First-principles data

Within HSE06 at r²SCAN's lattice, the complex formed by substitutional phosphorus on the silicon site and substitutional hafnium on the silicon site in β-Si3N4 (charge state -3, C1 symmetry) (remark: further local modes may be missing) is found to have a mean distance from P to 2 N neighbours (for the defect's P) of 1.832 Å.